Calculated properties

When the BiKS2(10-10) surface (P-3m1) (14.0 Å film) is calculated with r²SCAN, the mean nearest-neighbour distance is 2.784 angstrom, the slab thickness between the outermost nuclei is 12.54 angstrom and the separation of the closest pair of atoms is 2.572 angstrom.
When the Ru(La)× defect (17-fold site) in Zn9Ru2La3 (C2/m) (28-atom cell) is calculated with r²SCAN, the DOS within ~0.4 eV of EF is 0.554 states/eV per atom.